First-principles data

When VAgF4 [P21/c] is calculated with r²SCAN+U, the magnetic moment is 0.33 Bohr magnetons per atom.

We ran r²SCAN+U on Mo2FeO6 [P-421m] and found that its maximum local magnetic moment is 3.95 Bohr magnetons, its magnetisation μ_0M is 0.00 T and its magnetic energy difference ΔE = E_other − E_FM (lowest-energy other order) is -75 meV per magnetic atom.

We ran PBE on InY2 [Pnma] and found that its ρ is 5.63 g/cm³, its ΔE vs. competing phases is -7 meV per atom, its cohesive energy per atom is 3.96 eV/atom and its D(E_F) is 1.04 per eV per atom.

We ran LDA on LuCrO3 [Pnma] (compare: elements) and found that its DFT-LDA atomic volume is 10.04 A^3/atom, its E_f (LDA) is -3.071 eV/atom and its highest LDA on-site magnetic moment is 2.10 Bohr magnetons.

We ran HSE06 on double perovskite AgCs2SbCl6 and found that its calculated lowest direct bandgap is 3.29 eV, its ρ is 3.74 g/cm³ and its ΔE vs. competing phases is 2 meV per atom.

Experiment gives ZrS2 (P-3m1) a formation enthalpy of -577.4 kJ/mol, or -1.995 eV/atom (hexagonal, 298 K). When ZrS2 [P-3m1] is calculated with HSE06+D3, the formation energy is -1.75 eV/atom.

When GaCsTe2 [I-42d] is calculated with r2SCAN, the calculated lowest direct bandgap is 1.67 eV.

We ran r²SCAN+U on Mn3B2O6 [Cc] and found that its formation energy is -2.34 eV/atom.